PBEsol + Landauer transport gives Zn at the Σ9 (114)[1-10] symmetric tilt grain boundary in fcc Ir (substituting for Ir, 0.8 solute atoms per nm²) (remark: the same calculation in r2SCAN missed its lab check on pure metals' clean boundaries; a lower structure may exist; may not be converged) a specific resistance added to the clean boundary's of 0.026 fΩ m², a specific resistance of 0.569 fΩ m², a mean electron reflection probability of 54.0 % and a Landauer conductance per area of 0.9486 ×10¹⁵ S/m². LAK + Landauer transport gives Ti at the Σ3 (112)[1-10] symmetric tilt grain boundary (coherent twin) in bcc W (substituting for W, 8.13 solute atoms per nm²) (remark: the same calculation in r2SCAN missed its lab check on pure metals' clean boundaries; the solute hardly binds there; the solute's site lies off the boundary plane; the solute changed the boundary's structure; the functionals differ widely on the added resistance; may not be converged) a specific resistance added to the clean boundary's of 0.37 fΩ m², a specific resistance of 1.47 fΩ m², a mean electron reflection probability of 51.9 % and a Landauer conductance per area of 0.3523 ×10¹⁵ S/m². PBEsol + Landauer transport predicts that Ta at the Σ3 (112)[1-10] symmetric tilt grain boundary in fcc Rh (substituting for Rh, 1.41 solute atoms per nm²) (remark: the same calculation in r2SCAN missed its lab check on pure metals' clean boundaries; the solute hardly binds there; the solute's site lies off the boundary plane; may not be converged) has a specific resistance added to the clean boundary's of 0.063 fΩ m², a specific resistance of 0.448 fΩ m², a mean electron reflection probability of 50.7 % and a Landauer conductance per area of 1.131 ×10¹⁵ S/m². r2SCAN + Landauer transport predicts that the Ti_Al defect at the Σ9 (221)[11̄0] symmetric tilt GB in CsCl-type RuAl (3.75 at/nm² of solute) (remark: this method missed its lab check on pure metals' clean boundaries; the solute hardly binds there; the solute's site lies off the boundary plane; may not be converged) has a specific resistance added to the clean boundary's of 0.174 fΩ m², a specific resistance of 1.02 fΩ m², a mean electron reflection probability of 58.5 % and a Landauer conductance per area of 0.5714 ×10¹⁵ S/m². r2SCAN + Landauer transport predicts that W at the [11̄0] Σ19 (331) symmetric tilt GB in fcc Cu (solute in place of Cu, solute density per area 0.9 nm⁻²) (remark: this method missed its lab check on pure metals' clean boundaries; may not be converged) has a specific resistance added to the clean boundary's of 0.282 fΩ m², a specific resistance of 0.536 fΩ m², a mean electron reflection probability of 38.3 % and a Landauer conductance per area of 0.7136 ×10¹⁵ S/m².